Simulation summary

* gaseous AlH2(SiH3), name: dihydrido(silyl)aluminium: binary-encounter-Bethe (BEB) theory on G0W0 levels//ωB97X-D3(BJ) (remark: not checked against measurements) total EI cross section (100 eV) 8.20 Å², total EI cross section (200 eV) 5.88 Å², total EI cross section (500 eV) 3.19 Å², total EI cross section (1000 eV) 1.87 Å²
* gaseous InCl3(AsH3), name: (arsine)trichloroindium: binary-encounter-Bethe (BEB) theory on G0W0 levels//ωB97X-D3(BJ) (remark: not checked against measurements) total EI cross section (100 eV) 18.4 Å², total EI cross section (200 eV) 14.4 Å², total EI cross section (500 eV) 8.38 Å², total EI cross section (1000 eV) 5.07 Å²
* gaseous CH2(SiCl3)2, name: bis(trichlorosilyl)methane: binary-encounter-Bethe (BEB) theory on G0W0 levels//ωB97X-D3(BJ) (remark: not checked against measurements) total EI cross section (100 eV) 26.5 Å², total EI cross section (200 eV) 20.3 Å², total EI cross section (500 eV) 11.6 Å², total EI cross section (1000 eV) 6.93 Å²
* gaseous AsH2(OH), name: hydroxyarsine: binary-encounter-Bethe (BEB) theory on G0W0 levels//ωB97X-D3(BJ) (remark: not checked against measurements) total EI cross section (100 eV) 6.43 Å², total EI cross section (200 eV) 5.05 Å², total EI cross section (500 eV) 2.94 Å², total EI cross section (1000 eV) 1.78 Å²
* gaseous SiMe3(iBu), name: isobutyltrimethylsilane: binary-encounter-Bethe (BEB) theory on G0W0 levels//ωB97X-D3(BJ) (remark: not checked against measurements) total EI cross section (100 eV) 24.2 Å², total EI cross section (200 eV) 18.8 Å², total EI cross section (500 eV) 10.8 Å², total EI cross section (1000 eV) 6.49 Å²
* gaseous SnMeCl3, name: trichloro(methyl)tin: binary-encounter-Bethe (BEB) theory on G0W0 levels//ωB97X-D3(BJ) (remark: not checked against measurements) total EI cross section (100 eV) 15.9 Å², total EI cross section (200 eV) 12.1 Å², total EI cross section (500 eV) 6.87 Å², total EI cross section (1000 eV) 4.10 Å²
* gaseous TaCl4(NEtMe), name: tetrachloro(ethylmethylamido)tantalum: binary-encounter-Bethe (BEB) theory on G0W0 levels//ωB97X-D3(BJ) (remark: not checked against measurements) total EI cross section (100 eV) 28.2 Å², total EI cross section (200 eV) 22.0 Å², total EI cross section (500 eV) 12.7 Å², total EI cross section (1000 eV) 7.63 Å²
* gaseous ZrF4(NMe3), name: tetrafluoro(trimethylamine)zirconium: binary-encounter-Bethe (BEB) theory on G0W0 levels//ωB97X-D3(BJ) (remark: not checked against measurements) total EI cross section (100 eV) 18.9 Å², total EI cross section (200 eV) 16.3 Å², total EI cross section (500 eV) 10.3 Å², total EI cross section (1000 eV) 6.40 Å²
* gaseous LaCl3(NMe3), name: trichloro(trimethylamine)lanthanum: binary-encounter-Bethe (BEB) theory on G0W0 levels//ωB97X-D3(BJ) (remark: not checked against measurements) total EI cross section (100 eV) 25.9 Å², total EI cross section (200 eV) 20.1 Å², total EI cross section (500 eV) 11.6 Å², total EI cross section (1000 eV) 6.94 Å²
* gaseous AlMe2(OSiH3), name: dimethyl(siloxo)aluminium: binary-encounter-Bethe (BEB) theory on G0W0 levels//ωB97X-D3(BJ) (remark: not checked against measurements) total EI cross section (100 eV) 14.6 Å², total EI cross section (200 eV) 11.4 Å², total EI cross section (500 eV) 6.54 Å², total EI cross section (1000 eV) 3.93 Å²
* gaseous MnO2, name: manganese dioxide: binary-encounter-Bethe (BEB) theory on G0W0 levels//ωB97X-D3(BJ) (remark: not checked against measurements) total EI cross section (100 eV) 6.69 Å², total EI cross section (200 eV) 5.97 Å², total EI cross section (500 eV) 3.90 Å², total EI cross section (1000 eV) 2.48 Å²
* gaseous MoF5(hmds), name: (bis(trimethylsilyl)amido)pentafluoromolybdenum: binary-encounter-Bethe (BEB) theory on G0W0 levels//ωB97X-D3(BJ) (remark: not checked against measurements) total EI cross section (100 eV) 35.7 Å², total EI cross section (200 eV) 29.6 Å², total EI cross section (500 eV) 18.1 Å², total EI cross section (1000 eV) 11.1 Å²